1. Hg2InSe in C2/m, (010) surface, 10.2 Å film: HSEsol computed smallest direct gap 0.414 eV
2. Y2Mn3FeGe4 in C222, No. 21: SevenNet-0 (machine-learned potential) transverse speed of sound in a polycrystal 2.045 km/s, elastic Debye temperature 267.6 K